formula  space group  case  theory  remark  result
tetragonal MgLa2Zn4Si3  P-4m2  -  PBEsol  -  compression modulus 84 GPa
CuGaSn  R-3m  -  PET-OMAD-S (machine-learned potential)  -  lowest zone-center optical phonon frequency (negative if imaginary) 52.69 cm-1
monoclinic In3NPSb  Cm  neutral Sb-site vacancy (V_Sb) (site 1 of 2), 36-site supercell, all Δμ = 0 relative to the elemental phases  HSE06  doubtful: it includes the strain energy of another functional's geometry  E_f 0.67 eV
LaRhBN  P4/nmm  (001) surface, 22.4 Å film  r2SCAN  -  electronic density of states near the Fermi level (within about 0.2 eV) 0.223 states/eV per atom